Calculated properties

compound & symmetry & case & method & result \\
\hline
IrCoGeSi & P2$_{1}$, monoclinic & +2% uniaxial strain along [001], other dimensions held & r2SCAN & elastic strain energy 2.297 meV/atom; stress along the uniaxial loading direction (positive for tension) 2.921 GPa \\
B3 AlP & - & +1.12% shear strain between [110] and [001] & PBE & elastic strain energy 0.495 meV/atom; τ 0.670 GPa \\
strontium ruthenium zinc oxide Sr$_{6}$Ru$_{2}$ZnO$_{12}$ & C2/m, monoclinic & +2.25% biaxial strain in the (001) plane & PET-OMat-S (machine-learned potential) & elastic strain energy 6.221 meV/atom; mean in-plane stress σ$_{∥}$ (positive = tensile) 3.008 GPa \\
magnesium zinc oxide MgZn$_{5}$O$_{6}$ & Cm, monoclinic & +1.6% biaxial strain in the (001) plane & SevenNet-l3i5 (machine-learned potential) & elastic strain energy 3.196 meV/atom; mean in-plane stress σ$_{∥}$ (positive = tensile) 2.569 GPa \\
barium titanium tin oxide Ba$_{2}$TiSnO$_{6}$ & P4/mmm, tetragonal & -2.4% biaxial strain in the (100) plane & PBEsol & elastic strain energy 17.98 meV/atom; mean in-plane stress σ$_{∥}$ (positive = tensile) -9.166 GPa \\
WSeTe & - & free-standing 2D crystal, +3% biaxial strain in its plane & Stillinger-Weber (force field) & elastic strain energy 22.59 meV/atom; average in-plane stress σ$_{2D}$ (+ tensile, − compressive) 3.368 N/m \\
hexagonal Ge$_{2}$Sb$_{2}$Te$_{5}$ & P-3m1, trigonal & +1% uniaxial strain along [1-100] & rev-vdW-DF2 & elastic strain energy 0.585 meV/atom; stress along the uniaxial loading direction (positive for tension) 0.637 GPa \\
InPO$_{4}$ & P3$_{1}$21, trigonal & +4.5% shear strain between [1-100] and [11-20] & SevenNet-l3i5 (machine-learned potential) & elastic strain energy 0.896 meV/atom; τ 0.432 GPa \\